Formula & Space group & System & Theory & Remark & Result \\
\hline
ZnO (zinc monoxide) & - & Si substituting for O & r2SCAN with HSE06 band edges & an unsure finite-size correction & ZPL (e⁻ capture at q = +3) 1.35 eV \\
cubic SrTiO3 & Pm-3m & Ir on Sr's site & DD-RSH-CAM & - & ZPL (e⁻ capture at q = +2) 2.37 eV; relaxation energy E$_{rel}$ (electron capture, initial charge +2) 0.87 eV; mean energy of the phonons coupled to electron capture by a center of charge +2 82 meV; Huang–Rhys factor (lower bound) for electron capture in the +2 charge state 10.6; classical barrier for nonradiative electron capture in the +2 charge state 0.64 eV; emission peak energy for radiative electron capture in charge state +2 1.50 eV \\
zircon (ZrSiO$_{4}$) & - & interstitial Ru atom & DD-RSH-CAM & a lower state may be missing; this method missed its lab check on levels & 0–0 transition energy for hole capture starting from charge state +1 5.11 eV; relaxation energy E$_{rel}$ (hole capture, initial charge +1) 1.85 eV; average phonon energy for hole capture in charge state +1 62 meV; lower bound on the Huang–Rhys factor S for hole capture in charge state +1 30.1; classical barrier ΔE$_{b}$ for non-radiative hole capture in the +1 charge state 1.43 eV; luminescence band maximum for radiative capture of a hole by the defect with charge +1 3.25 eV \\
ordered AlSb$_{0.5}$As$_{0.5}$ & P$\bar{4}$m2 & Cr substituting for Al, an ordered alloy & DD-RSH-CAM & this method missed its lab check on levels & 0–0 transition energy for hole capture starting from charge state -1 0.74 eV; relaxation energy E$_{rel}$ (hole capture, initial charge -1) 0.19 eV; average phonon energy for hole capture in charge state -1 29 meV; lower bound on the Huang–Rhys factor S for hole capture in charge state -1 6.7; classical barrier ΔE$_{b}$ for non-radiative hole capture in the -1 charge state 0.39 eV; luminescence band maximum for radiative capture of a hole by the defect with charge -1 0.54 eV \\
ordered In$_{0.25}$Al$_{0.75}$P & P$\bar{4}$3m & Ru substituting for Al, an ordered alloy & HSE06 hybrid DFT & - & ZPL (e⁻ capture at q = +1) 1.48 eV; relaxation energy E$_{rel}$ (electron capture, initial charge +1) 0.21 eV; mean energy of the phonons coupled to electron capture by a center of charge +1 36 meV; Huang–Rhys factor (lower bound) for electron capture in the +1 charge state 5.7; classical barrier for nonradiative electron capture in the +1 charge state 1.93 eV; emission peak energy for radiative electron capture in charge state +1 1.27 eV \\
Al$_{7}$BN$_{8}$ & Cm & Si substituting for N, an ordered alloy, on the 2a site with 1 B + 3 Al neighbours at a mean 1.83 Å & DD-RSH-CAM & this method missed its lab check on levels & 0–0 transition energy for hole capture starting from charge state -1 3.63 eV; relaxation energy E$_{rel}$ (hole capture, initial charge -1) 0.67 eV; average phonon energy for hole capture in charge state -1 86 meV; lower bound on the Huang–Rhys factor S for hole capture in charge state -1 7.8; classical barrier ΔE$_{b}$ for non-radiative hole capture in the -1 charge state 3.30 eV; luminescence band maximum for radiative capture of a hole by the defect with charge -1 2.97 eV \\
ordered Mg$_{0.5}$Zn$_{0.5}$Se & P$\bar{4}$m2 & interstitial Co atom, an ordered alloy & DD-RSH-CAM & a lower state may be missing; this method missed its lab check on levels & 0–0 transition energy for hole capture starting from charge state +1 2.38 eV; relaxation energy E$_{rel}$ (hole capture, initial charge +1) 0.48 eV; average phonon energy for hole capture in charge state +1 30 meV; lower bound on the Huang–Rhys factor S for hole capture in charge state +1 16.1; classical barrier ΔE$_{b}$ for non-radiative hole capture in the +1 charge state 1.87 eV; luminescence band maximum for radiative capture of a hole by the defect with charge +1 1.90 eV \\
ordered Mg$_{0.75}$Cd$_{0.25}$Te & P$\bar{4}$3m & Ru substituting for Mg, an ordered alloy & DD-RSH-CAM & - & 0–0 transition energy for hole capture starting from charge state -1 2.09 eV; relaxation energy E$_{rel}$ (hole capture, initial charge -1) 0.17 eV; luminescence band maximum for radiative capture of a hole by the defect with charge -1 1.92 eV; emission FWHM at 300 K for hole capture in charge state -1 0.22 eV \\